ordered MoSe1.25Te0.75 (Pm) by HSE06 => calculated bandgap energy 1.1 eV
Ga4N3P (P-43m), using the Al4N3P cell parameters by PBE0 => calculated bandgap energy 1.5 eV
anti-K2NiF4-type Sr4Sb2O, using the Sr4Bi2O cell parameters by HSE06@PBE => calculated bandgap energy 1.7 eV
SnHfS2Se2 (P3m1) by GW (G₀W₀@PBE) => calculated bandgap energy 1.2 eV